Computed values

At the WC level, Ti2Nb3N5 (P-6m2, hexagonal) shows a magnetic moment of 0.00 μB/atom. According to DFT (r2SCAN), MgV2Rh3 (P4/mmm) (on the lattice of MgTi2Rh3) has a magnetic moment of 0.51 μB/atom. At the DFT (PBEsol) level, Mn2SnS4 (Cmmm, orthorhombic) shows a magnetic moment of 0.00 μB/atom. At the hybrid DFT (HSE06) level, defect chalcopyrite MnGa2Se4 (-2.4% isotropic strain within the (001) plane) shows a magnetic moment of 0.71 μB/atom. At the vdW-DF level, Sr2Au2CoO2S2 (I4/mmm, tetragonal) shows a magnetic moment of 0.26 μB/atom. According to DFT (r2SCAN), LiNiO2 (P21/c, monoclinic) has a magnetic moment of 0.25 μB/atom. At the r2SCAN+rVV10 level, Co2MnNiB2 (Fmm2) (+1.5% shear strain between [001] and [100]) shows a magnetic moment of 1.08 μB/atom. According to DFT-LDA, PtNi5 (P-6m2, hexagonal) has a magnetic moment of 0.56 μB/atom. According to DFT (r2SCAN), Gd2AsN (P4/mmm) has a magnetic moment of 3.50 μB/atom. At the hybrid DFT (HSE06) level, VMoWS4 (Cm, monoclinic) (remark: not the ground state) shows a magnetic moment of 0.43 μB/atom. According to HISS, Ni2SnPbO6 (R3) has a magnetic moment of 0.40 μB/atom. At the hybrid DFT (HSE06) level, Rb2TaMnF6 (Fm-3m, cubic) (remark: doubtful: a reported test of magnetic order or of stability may not show what is said of it) shows a magnetic moment of 0.20 μB/atom.